compound & space group & functional & remark & energy of mixing from LaScGeO5 and YScGeO5 in the C2/c structure [meV/atom] \\
\hline
Sc2YLaGe2O10 & C2, No. 5 & DFT-r2SCAN & doubtful: the cell and its end members may not have kept one structure & 0.272 \\